First-principles data

When Al2InGaN4 (Cm) is calculated with r²SCAN, the energy of formation is -0.97 eV per atom.